Computed values

Na4PbO4 (Cmcm) was studied in r²SCAN, where its calculated bandgap energy equals 1.85 eV. Within DD-RSH-CAM with spin-orbit coupling, Ga4AsP3 (P-43m) is found to have a calculated bandgap energy of 1.91 eV. As measured, GaP0.75As0.25 (alloy, F-43m) has a band gap of 2.12 eV (300 K, indirect, single-crystal epitaxial film, optical measurement). AcMg4Tl2 (P4_2/mnm) was studied in r²SCAN, where its calculated bandgap energy equals 0.00 eV. Within HSE06, Cu2HgSiSeS3 (Pmn2_1) is found to have a calculated bandgap energy of 1.50 eV. Within HSE06, Mg2SnGeN4 (Pmn21) is found to have a calculated bandgap energy of 2.73 eV. Cs2Li3GaO4 (Ibam) was studied in HSE06, where its calculated bandgap energy equals 5.51 eV. ThCo2Ge2 (I4/mmm) was studied in r²SCAN, where its calculated bandgap energy equals 0.00 eV. Within DD-RSH-CAM, Nd3GaO6 (Cmc2_1) (remark: 4f levels left out) is found to have a calculated bandgap energy of 6.61 eV. Within r²SCANh, BaTiNb4O13 (Cmcm) is found to have a calculated bandgap energy of 3.46 eV. wolframite InTaO4 was studied in QSGW, where its calculated bandgap energy equals 6.89 eV. CaZrV2O8 (I-4m2) was studied in DD-RSH-CAM with spin-orbit coupling, where its calculated bandgap energy equals 5.35 eV. TiAlGe (Cmcm) was studied in r²SCAN, where its calculated bandgap energy equals 0.00 eV.